- CaCu5-type lanthanum pentanickel: optB88-vdW net magnetization 0.2 μB per atom
- PrNi5 (No. 191): vdW-DF2 (remark: 4f moments left out) net magnetization 0.2 μB per atom
- URu2Si2 (No. 139): HSEsol net magnetization 0.5 μB per atom
- CeRu4Sb12 (Im-3): r2SCAN meta-GGA (remark: in its own antiferromagnetic order) net magnetization 0.0 μB per atom